Within DFT-HSE06, NiPd (space group R-3m) is found to have a calculated energy gap of 0.00 eV.

hexagonal Mg3NiRu2Sn3 (space group P-62m) was studied in DFT-r2SCAN, where its electric field gradient (EFG) Vzz at tin nuclei equals 11.1 ×10²¹ V/m² and its η of the EFG at Sn equals 0.02.

tetragonal MoNi2Au (space group P4/mmm) was studied in DFT-r2SCAN, where its ωp equals 5.92 eV, its rms Fermi velocity ⟨v_F²⟩^(1/2) equals 5.47 ×10⁵ m/s, its λ × ρ0 equals 8.31 ×10⁻¹⁶ Ω m², its smallest principal plasma frequency equals 5.32 eV, its largest principal plasma frequency equals 6.20 eV and its resistivity × MFP along the best axis equals 7.60 ×10⁻¹⁶ Ω m².

Within DFT-r2SCAN, tetragonal Ca2RuRhSi2 (space group P-4m2) is found to have an absorptive part ε2 of the interband dielectric function averaged from 800 to 2500 nm of 19.

Within DFT-r2SCAN, tetragonal Sc2MgNi (space group P4/mmm) is found to have a volume per atom of 19.7 Å³ per atom.

Within GW (G₀W₀@r²SCAN), orthorhombic Ba2Ta2O7 (space group Cmcm) is found to have a calculated energy gap of 4.95 eV.

cubic Ca3Rh4Si4 (space group I-43m) was studied in DFT-r2SCAN, where its electric field gradient (EFG) Vzz at silicon nuclei equals -4.81 ×10²¹ V/m² and its η of the EFG at Si equals 0.00.

monoclinic Ca4InAl (space group C2/c) was studied in DFT-r2SCAN, where its closest Al–Al contact distance equals 2.95 angstrom, its minimum Ca–Al interatomic distance equals 3.16 angstrom and its minimum Ca–In interatomic distance equals 3.31 angstrom.

monoclinic HfZrCoSi2 (space group C2/m) was studied in DFT-r2SCAN, where its minimum Co–Si interatomic distance equals 2.25 angstrom, its minimum Hf–Si interatomic distance equals 2.68 angstrom and its minimum Zr–Si interatomic distance equals 2.73 angstrom.

Within r²SCAN + SOC, Sc2Fe3Ge4 (space group Fmmm) is found to have a theoretical maximum energy product of 58 kJ/m³ and a spin-only magnetisation of 0.54 T.

tetragonal YPd15Sb4 (space group P4/mmm) was studied in DFT-r2SCAN, where its spectral width of the indefinite-permittivity range equals 0.00 eV and its absorptive part ε2 of the interband dielectric function averaged from 800 to 2500 nm equals 36.

Within r²SCAN+U, monoclinic Fe3TeO8 (space group P2) is found to have a hole effective mass along b of 0.82 m₀, a hole effective mass mh* at 3° to the [10−1] axis of 1.3 m₀ and a hole effective mass mh* at 2° to the [101] axis of 9.6 m₀.